## titanium trialuminide (Al₃Ti) in #139, randomly located oxygen interstitial defects (O_i), DO22 structure, 3.1 defects/100 lattice sites
r²SCAN on PBEsol geometries results
rough share of the projected density of states at the Fermi level (on Ti): 86 %
rough share of the projected density of states at the Fermi level (on Al): 12 %
rough share of the projected density of states at the Fermi level (on O): 2 %

## 2H-MoSe₂ (space group P63/mmc) doped with 2.0×10²¹ cm⁻³ chlorine occupying 6.25% of the selenium sites, layered bulk, periodic dopants (q = 0), undoped r2SCAN+rVV10 cell, w/o SOC
HSE06 on r²SCAN+rVV10 geometries results
remark: not checked against measurements; its carriers are neither clearly free nor bound; the conduction band edge is ill-defined
shift on doping of the fourth-lowest level into which the conduction band edge splits (majority spin): 0.132 eV
spectral weight of the fourth-lowest level into which the conduction band edge splits (majority spin): 17 %

## Br₂ on clean W(110), coverage 0.88 per nm², reacted: split into 2 × Br (on W), 1 Br-Br bond opened
RPBE results
remark: the same calculation in r2SCAN+rVV10 missed its lab check
reactive adsorption energy from the gas (negative if exothermic): -4.46 eV

## elemental silicon (Si) in #227, periodically ordered alloy containing 1 O_Si per 16 Si lattice sites, neutral Imm2 Si₁₅O cell, (111)[112̄] shear, other stress components relaxed
DFT-r2SCAN results
remark: the cell distorts with no load, and only one orientation of that was followed
strain normal to the plane (at 21% shear strain): -0.1 %
strain normal to the plane (at 24.5% shear strain): -0.3 %
strain normal to the plane (at 28% shear strain): -0.6 %
strain normal to the plane (at 31.5% shear strain): -0.9 %
strain normal to the plane (at 35% shear strain): -1.2 %